| crystal | symmetry | theory | result |
|---|---|---|---|
| RhTaTe4 | Pmn21 | r2SCAN+D4 | exfoliation energy 19.64 meV/Å² |
| α-Bi2Te3 | - | r2SCAN+rVV10 | exfoliation energy 19.1 meV/Å² |
| Gd2NBr2 | P-3m1 | r2SCAN+rVV10 | exfoliation energy 16.2 meV/Å²; exfoliation energy without the dispersion term 2.41 meV/Å² |
| VTeSe | P3m1 | r2SCAN+rVV10 | exfoliation energy 23.6 meV/Å²; exfoliation energy without the dispersion term 6.39 meV/Å² |
| InBi | P4/nmm | r2SCAN+rVV10 | exfoliation energy 33.3 meV/Å²; exfoliation energy without the dispersion term 16.76 meV/Å² |
| HfTe5 | Cmcm | r2SCAN+D4 | exfoliation energy 13.34 meV/Å² |
| Ir2La4I3 | P-3m1 | r2SCAN+rVV10 | exfoliation energy 15.08 meV/Å² |
| ε-MoO3 | - | r2SCAN+rVV10 | exfoliation energy 25.2 meV/Å² |
| Sb3Te2 | C2/m | r2SCAN+D4 | exfoliation energy 26.3 meV/Å² |
| TaSe3 | P21/m | r2SCAN+rVV10 | exfoliation energy 24.4 meV/Å²; exfoliation energy without the dispersion term 5.55 meV/Å² |
| MoSeS | Pnma | r2SCAN+D4 | exfoliation energy 19.4 meV/Å²; exfoliation energy without the dispersion term 3.67 meV/Å² |
| NbNa2I6 | R-3 | r2SCAN+rVV10 | exfoliation energy 12.2 meV/Å² |
| Bi2AsS2 | C2/m | r2SCAN+D4 | exfoliation energy 35.5 meV/Å² |
| rhombohedral Sb2Se3 | R-3m | r2SCAN+rVV10 | exfoliation energy 19.7 meV/Å² |
| ordered BiTe0.5S2.5 | Cmcm | r2SCAN+rVV10 | exfoliation energy 25.0 meV/Å²; depth of a free layer's highest filled level below the vacuum's 5.892 eV; net moment of a free layer 0 μB per nm²; calculated excess of a free layer's least direct gap over its band gap 0.00 eV; calculated excess of a free layer's band gap over the crystal's 0.63 eV |
| WSeS | P-3m1 | r2SCAN+D4 | exfoliation energy 20.7 meV/Å²; exfoliation energy without the dispersion term 3.9 meV/Å² |